[optB88-vdW//rev-vdW-DF2] reaction Ir(CH2CHCH)(CO)3* → Ir(CO)3* + CH2CHCH* on Si-terminated IrSi(011) (axes b < a < c) (remark: the same calculation in rev-vdW-DF2 missed its lab check; a lower path, on which other bonds change too, may exist): activation energy from the adsorbed reactant = 0.89 eV
[r²SCAN+rVV10//rev-vdW-DF2] reaction Ta(Cp)* → Ta* + (Cp)* on Al-terminated Al3Ta(110) (remark: the same calculation in rev-vdW-DF2 missed its lab check): activation energy from the adsorbed reactant = 3.02 eV